{"compound": "In4CN3", "space_group": "Pm-3m", "system": "same cell size and shape as Hf4CN3", "method": "GGA-PBE", "density of electronic states g(E) within roughly 0.2 eV on either side of the Fermi level [states/eV per atom]": 0.287}
{"compound": "MgNbMo2", "space_group": "P2/m", "method": "GGA-PBEsol", "density of electronic states g(E) within roughly 0.2 eV on either side of the Fermi level [states/eV per atom]": 0.736, "average electron speed at the Fermi level [10⁵ m/s]": 4.019}